{"compound": "(001) face of silicon (2×1 structure, rest of the surface covered with H)", "system": "band of the symmetric Ge-H stretch of GeH3 bonded to Ge (one mode per cell) at the reacting site before the step GeH3* → GeH* + H2(g) (at the two atoms of one dimer (Ge-GeH3 and Ge-H)), cell area 2.4 nm²", "method": "rev-vdW-DF2", "ω_harm [cm⁻¹]": 2042}